- ordered AuI2Br0.5Cl0.5 [Pm]: r²SCAN ρ_calc 5.774 g/cm³, lattice constant a 4.354 Å, unit-cell parameter b 12.43 Å, cell parameter along the c axis 5.597 Å, conventional unit-cell parameter β 105.2 degrees, ⟨dNN⟩ (Au site, 4-fold coordination) 2.815 Å
- Ni12AlAs3 [P4/mmm]: PBEsol (remark: without LO-TO splitting) ω_max(Γ) 340 1/cm
- Ta12IrRh3 [Fm-3]: PBEsol DOS within ~0.4 eV of EF 0.640 states/eV per atom
- RuAl2 [I4/mmm], -0.5% uniaxial strain along [001]: revTPSS V/N 13.7 Å3/atom
- cubic potassium tantalum oxide: LDA (VWN) (remark: doubtful) harmonic average of the effective mass of holes over crystal directions 1.454 m_0
- ordered ZnS0.75Te0.25 [R3m], at 2 GPa: r²SCAN V/N 21.1 Å3/atom
- VPt3Se6Te2 [P3m1], +1% uniaxial strain along [11-20]: PBEsol+DMFT maximum long-time d-shell magnetic moment in the paramagnetic phase 2.078 μB, max. d-shell μ_inst 2.496 μB
- MgZnCo4S8 [F-43m], -2% biaxial strain in the (111) plane: CHGNet 0.3.0 (machine-learned potential) E_strain 4.597 meV/atom, average in-plane normal stress (+ tensile, − compressive) -2.152 GPa
- RhNi6Au [P4/mmm]: SOGGA DOS within ~0.2 eV of EF 1.466 states/eV per atom, spin polarization P close to the Fermi level -58.44 %, largest on-site spin moment 0.804 μB
- CuAgCdGeSe2Te2 [P1], -2% uniaxial strain along [010]: HSE06 calculated Eg (direct) 0.688 eV
- LaPdIn4Ga2 [P4/mmm]: SCAN+rVV10 DOS within ~0.2 eV of EF 0.276 states/eV per atom
- Pb3SeTe2 [P-3m1]: vdW-DF3-opt2 E_f -0.45 eV/atom